DFT results

At the r2SCAN level, a Ga atom (bonded to 5 O; to 4 O without the defect; 3.28 Å from the defect) at an O vacancy (charge +2; the missing O was bonded to 2 Ga and 1 Zn; nearest metals Ga at 1.8 Å, Zn at 2.0 Å, Ga at 2.1 Å, Ga at 3.3 Å and Ga at 3.7 Å) in amorphous InGaZnO4 of low density (5.53 g/cm³) (remark: such values missed their lab check; a learned potential made the glass) shows a nuclear quadrupole coupling constant C_Q of ⁷¹Ga of -16.7 MHz and an EFG asymmetry parameter η of 0.40.
At the r2SCAN level, a Ga atom (bonded to 4 O; 2.97 Å from the defect) at interstitial H (charge -1; as a hydroxyl; nearest metals Ga at 2.3 Å, Zn at 2.8 Å, Ga at 3.0 Å, Ga at 3.1 Å and Ga at 3.1 Å) in amorphous gallium-zinc oxide (5:1 Ga:Zn) (remark: such values missed their lab check; a learned potential made the glass; metals trap two of the electrons, and in HSE06 such forms are almost never as stable as charge +1; the sign means little, as η is near 1) shows a nuclear quadrupole coupling constant C_Q of ⁷¹Ga of -16.7 MHz and an EFG asymmetry parameter η of 0.98.